{"compound": "TiZrNiSi3", "space_group": "Pm, monoclinic", "method": "DFT (PBEsol)", "mean atomic volume [A^3/atom]": 14.8}
{"compound": "Cs2BaCd2O4", "space_group": "C2/m, monoclinic", "method": "SevenNet-l3i5 (machine-learned potential)", "mean atomic volume [A^3/atom]": 24.0}
{"compound": "Hf2TaAg", "space_group": "Ama2, orthorhombic", "method": "DFT (PBEsol)", "mean atomic volume [A^3/atom]": 18.9}
{"compound": "CuAuIn4", "space_group": "I422, tetragonal", "method": "HSE06 hybrid DFT", "mean atomic volume [A^3/atom]": 21.2}
{"compound": "HfZrTi2N4", "space_group": "P4mm, tetragonal", "method": "PET-MAD-S 1.6 (machine-learned potential)", "mean atomic volume [A^3/atom]": 10.9}
{"compound": "TiSnSe4", "space_group": "P2/c, monoclinic", "method": "HSE06+D3", "mean atomic volume [A^3/atom]": 24.8}
{"compound": "V6Cr2Mo3In", "space_group": "Immm, orthorhombic", "method": "r2SCAN meta-GGA", "mean atomic volume [A^3/atom]": 14.0}
{"compound": "Pt6Zn2Pb3Sb", "space_group": "Pm, monoclinic", "method": "DFT (PBEsol)", "mean atomic volume [A^3/atom]": 19.5}